* amorphous In78Sn17Ge5 oxide: r²SCAN with HSE06's shift (remark: a learned potential made the glass) refractive index at 633 nm 2.115
* non-crystalline Ge9Si26Te37Se28 (at.%): r2SCAN (remark: a learned potential made the glass) static dielectric constant 9.29
* amorphous Si45Al37B18 oxynitride with 21% N: r2SCAN (remark: a learned potential made the glass) static dielectric constant 6.30
* amorphous In75Sn13Ga12 oxide: r²SCAN+rVV10 (remark: a learned potential made the glass) mass density ρm 6.679 g/cc, Young's modulus E 110 GPa, cation coordination number (mean) 5.59, bond length (mean) 2.128 Å, formation energy E_f -1.80 eV atom⁻¹
* non-crystalline (HfO2)0.58(SiO2)0.22(ZrO2)0.2: r2SCAN (remark: a learned potential made the glass) static dielectric constant 15.4
* non-crystalline (SnO2)0.591(ZnO)0.373(Ga2O3)0.036: r2SCAN (remark: a learned potential made the glass) static dielectric constant 14.3
* non-crystalline (HfO2)0.788(Nb2O5)0.212: r2SCAN (remark: a learned potential made the glass) static dielectric constant 21.0
* non-crystalline SiO0.511N0.992: r²SCAN+rVV10 (remark: a learned potential made the glass) mass density ρm 2.913 g/cc, Young's modulus E 205 GPa, cation coordination number (mean) 4.00, bond length (mean) 1.712 Å, formation energy E_f -1.62 eV atom⁻¹
* non-crystalline (SnO2)0.781(SiO2)0.15(In2O3)0.07: r2SCAN (remark: a learned potential made the glass) static dielectric constant 13.4
* non-crystalline Si46Te54 (at.%): r²SCAN with HSE06's shift (remark: a learned potential made the glass) refractive index at 1550 nm 3.135
* non-crystalline Al0.54La0.46O1.206N0.196: r2SCAN (remark: a learned potential made the glass) static dielectric constant 17.8
* non-crystalline As19Se81 (at.%): a learned potential ρ_mass 4.151 g/cc, number density 31.97 atoms/nm³, average number of nearest neighbors per atom 2.191
* amorphous Hf51Al29Zr20 oxide: r²SCAN+rVV10 (remark: a learned potential made the glass) mass density ρm 7.244 g/cc, Young's modulus E 147 GPa, cation coordination number (mean) 5.92, bond length (mean) 2.046 Å, formation energy E_f -3.58 eV atom⁻¹
* non-crystalline (ZnO)0.63(HfO2)0.25(MgO)0.12: r²SCAN+rVV10 (remark: a learned potential made the glass) mass density ρm 6.516 g/cc, Young's modulus E 105 GPa, cation coordination number (mean) 4.70, bond length (mean) 2.022 Å, formation energy E_f -2.38 eV atom⁻¹
* non-crystalline Hf0.72Al0.28O0.744N0.744: r²SCAN with HSE06's shift (remark: a learned potential made the glass) calculated Tauc gap 3.56 eV, refractive index at 633 nm 2.346
* non-crystalline (SnO2)0.671(Ga2O3)0.22(GeO2)0.11: r2SCAN (remark: a learned potential made the glass) static dielectric constant 13.4
* non-crystalline (ZnO)0.787(In2O3)0.124(GeO2)0.09: r²SCAN with HSE06's shift (remark: a learned potential made the glass) refractive index at 633 nm 2.069
* non-crystalline Si12As29Se59 (at.%): r²SCAN+rVV10 (remark: a learned potential made the glass) mass density ρm 3.997 g/cc, Young's modulus E 14.8 GPa, average number of nearest neighbors per atom 2.53, bond length (mean) 2.378 Å, formation energy E_f -0.174 eV atom⁻¹
* non-crystalline (ZnO)0.889(Al2O3)0.083(In2O3)0.028: r²SCAN with HSE06's shift (remark: a learned potential made the glass) refractive index at 633 nm 1.973
* non-crystalline (HfO2)0.542(Al2O3)0.157(ZrO2)0.253(La2O3)0.048: r²SCAN+rVV10 (remark: a learned potential made the glass) mass density ρm 7.071 g/cc, Young's modulus E 143 GPa, cation coordination number (mean) 6.11, bond length (mean) 2.101 Å, formation energy E_f -3.61 eV atom⁻¹
* amorphous Hf60Ti40 oxide: r²SCAN with HSE06's shift (remark: a learned potential made the glass) calculated Tauc gap 4.30 eV, refractive index at 633 nm 2.201
* non-crystalline (SiO2)0.889(Ta2O5)0.111: r2SCAN (remark: a learned potential made the glass) calculated gap with tail states 4.24 eV
* non-crystalline Sn12Ge25Te63 (at.%): r²SCAN with HSE06's shift (remark: a learned potential made the glass; this method failed a lab check: Tauc gap, between like materials) calculated Tauc gap 0.278 eV
* non-crystalline Hf0.51La0.29Sc0.2O0.702N0.702: r2SCAN (remark: a learned potential made the glass) static dielectric constant 24.9